Pb5S4Se2Sn (P1, no. 1), (001) biaxial strain, ε = +0.5% by AM05 (remark: doubtful: the gap is so narrow that the bands may be crossed or inverted) -> computed smallest direct gap 0.095 eV